DFT results

r²SCAN+rVV10 gives 2H-MoTe2 (P63/mmc) with Br on 2.08% of the Te sites (5.4×10²⁰ cm⁻³) (bulk layered crystal, periodic array of neutral dopants, at the undoped r2SCAN+rVV10 lattice, a competing form, site symmetry 3m) (remark: not checked against measurements) an energy relative to the preferred form with site symmetry m of 0.04 eV, a mean nearest-neighbor distance of Br of 2.628 Å and a displacement of Br from the lattice site of 0.13 Å.

r²SCAN on r²SCAN+rVV10 geometries predicts that a Si atom (bonded to 3 H and Si) of intact adsorbed Si2H6 on bare monoclinic ZrO2(-111) (coverage 0.75 per nm²) (remark: at best metastable, as a reacted form is lower) has a Bader charge of Si (ground state) of 1.59 e, a Bader charge of Si (with the core hole, counting its charge) of 0.92 e and an adsorbate's gain of Bader electrons with the core hole (which overstates the charge transfer) of 0.22.

DD-PBE0 on HSE06 geometries predicts that the point defect Co_La in A-type La2O3 (charge 0, spin 2, about Cs symmetry, nucleus: La with 7 O at 2.36 to 2.73 Å, 3.9 Å from the atom with the most spin, mean of 2 alike) has a net spin on the atom (in its Voronoi cell) of 0.004 electrons.

hybrid DFT (HSE06) gives the point defect Ni_i in c-BAs (at the lowest point of the migration energy curve) (remark: not checked against measurements) an isotropic principal value of the elastic dipole (positive if it expands the crystal) (charge 0) of 7.1 eV.

DFT (r2SCAN) predicts that the chlorine-fluorine complex with each atom occupying its own ruthenium vacancy in an off-centre position in Ru [P63/mmc] (96-atom supercell, d(Cl–F) = 2.94 Å, site separation 3.79 Å, no common host neighbours, Cl coordinated by 3 Ru, F by 3 Ru) (remark: this method missed its lab check on indium's pairs in Cu and Ag; may include binding to the vacancies beside the guests) has a binding energy (positive if they attract) of 0.257 eV.

collision-limit rate theory on ωB97M-V//ωB97X-D3(BJ) predicts that the gas-phase conversion of ZrH3Cl to ZrH4 via protonolysis by H2 with release of HCl (remark: this method missed its lab check on rates; no saddle was found, and the real rate may be far lower) has a log10 of an upper bound on the reaction probability per collision (100 °C, high-pressure limit) of -29.4, a log10 of an upper bound on the reaction probability per collision (200 °C, high-pressure limit) of -23.3, a log10 of an upper bound on the reaction probability per collision (300 °C, high-pressure limit) of -19.3 and a log10 of an upper bound on the reaction probability per collision (400 °C, high-pressure limit) of -16.5.

r²SCAN+rVV10 gives the band of the rock of CH3 bonded to Si (mixed with the antisymmetric Si-C stretch of CH3 bonded to Si; the 2nd highest in wavenumber of 3 such; 2 modes per cell) at the reacting site after the step N-H* + SiMe3(NMe2) → N-SiMe3* + HNMe2 on aminated monoclinic HfO2(001) with 3.8 bridging NH2 and 3.8 bridging OH per square nanometre (1.1 nm² supercell) (remark: not checked against measurements; the product may have lower forms) an infrared intensity (per cell, field normal to the surface) of 0.8 km/mol.

DFT (PBEsol) gives a random distribution of Br on the Ta sublattice of Ta [Im-3m] (c = 6.0/100 per lattice site) a typical distance from Br to the nearest Br of 3.77 Å, a typical distance from Br to the nearest Ta of 2.64 Å and a typical distance from Ta to the nearest Ta of 2.78 Å.

hybrid DFT (HSE06) predicts that Ti on Mg's site next to a vacancy of Mg in MgO [Fm-3m] (charge -1, spin 1/2, about Cs symmetry) has a net spin on all the Mg atoms of 0.01 electrons, a net spin on all the O atoms of 0.10 electrons and a net spin on all the Ti atoms of 0.89 electrons.

ωB97M-V/SMD//B3LYP-D4 gives the oxidative attack of aqueous HO2⁻ on the Si–Ge bond of the Si(GeH3)(OH)2–GeH3 cluster model of SiGe (cluster-continuum, 1 added explicit waters, etchant at 1 M, stepwise oxidative path) (remark: this method missed its lab check; with so few waters the barrier may be far off; ωB97M-V's barriers for Ge and SiGe are far above those from measured etch rates) a Gibbs energy barrier at 25 °C (largest rise from the reactants or any minimum reached first) of 29.4 kJ/mol, a log10 of the Eyring rate per bond in s⁻¹ (25 °C, 1 mol/L of etchant) of 7.6 and a log10 of the second-order Eyring rate constant per bond in L mol⁻¹ s⁻¹ (25 °C, dilute limit) of 9.8.

PBEsol on r²SCAN geometries predicts that an extra Bi atom in amorphous La2O3 (charge 0, mean over cells' lowest sites) (remark: not checked against measurements; a learned potential made the glass; the glass settled further in some cells; this method may prefer other sites) has a solution energy (against bulk Bi) of 0.43 eV and a solution energy (against a free Bi atom) of -2.47 eV.

hybrid DFT (HSE06) predicts that an O vacancy with added H near the interface of amorphous HfO2 on amorphous Al2O3 (1.9 Å into the amorphous HfO2 from interface 1) (remark: one site in one model) has a net spin moment (charge state +1) of 0.00 μB, a length of the H atom's shortest bond, to Hf (charge state +1) of 2.081 Å and an intrinsic atomic orbital (IAO) charge of the H atom (charge state +1) of -0.35 e.

hybrid DFT (HSE06) gives Y_Hf-F_O in ZrHfO4 [Pc] (polar orthorhombic phase, Hf and Zr in alternate (001) planes, charge +1, spin 1/2, on the O site with 2 Hf and 1 Zr at a mean 2.11 Å, about C1 symmetry, nucleus: Zr with 7 O at 2.05 to 2.24 Å, 2.17 Å from the atom with the most spin) (remark: a lower, rearranged state exists) a quadrupole coupling eQVzz/h of ⁹¹Zr of 30.9 MHz, a field-gradient asymmetry η of 0.14, a net spin on the atom (in its Voronoi cell) of -0.021 electrons, a net s spin on the atom (in its PAW sphere) of -0.003 electrons, a net p spin on the atom (in its PAW sphere) of -0.001 electrons and a net d spin on the atom (in its PAW sphere) of -0.016 electrons.

PBEsol ΔSCF on r²SCAN+rVV10 geometries gives a surface Ti atom (bonded to 5 O, and to O of the adsorbate; 0.8 Å below the adsorbate-free surface's top heavy atom) beside intact adsorbed O3 on bare anatase-phase TiO2 (101) substrate (at a coverage of 0.86/nm²) (remark: less sure for a transition metal in a compound) a core-level Ti 2p3/2 binding-energy shift (relative to the substrate's own line) of -0.04 eV.

DFT (r2SCAN) gives N_i-Y_Al in AlN (charge -1, Cs symmetry, local vibrational mode: the 2nd highest of 2, mainly a stretch of Al-N) (remark: may lie within the host's longitudinal optical band) a share of the mode's kinetic energy (on the defect's N) of 0.31, a share of the mode's kinetic energy (on an N 1.49 Å from the defect's N) of 0.31, a share of the mode's kinetic energy (on an Al 1.75 Å from the defect's N) of 0.10, a share of the mode's kinetic energy (on a nearby Al) of 0.10 and an angle of the motion from the c axis (for the defect's N) of 68 degrees.

DFT (r2SCAN) predicts that Zn on Ga's site next to interstitial Li in wurtzite GaN [P63mc] (charge 0, atom: Li with 5 N at 1.93 to 2.50 Å, 1 Zn at 2.24 Å and 5 Ga at 2.32 to 2.50 Å, part of the defect) has a Bader charge of Li (ground state) of 0.81 e.